| Crystal | System | Method | Remark | Stable charge with the Fermi level at the VBM of orthorhombic Hf0.5Zr0.5O2 [e] | Stable charge with the Fermi level at the CBM of orthorhombic Hf0.5Zr0.5O2 [e] |
|---|---|---|---|---|---|
| hydrogen at an interstitial site near the junction of orthorhombic-phase Hf₀.₅Zr₀.₅O₂(100) and amorphous SiO₂ | 2.8 Å from interface 2 in a-SiO₂, bonded to 1 O for q = +1 and to 1 Si + 1 Zr for q = -1 | TASK | one site in one model; shallow levels aren't counted; its depth differs with its charge | 1 | -1 |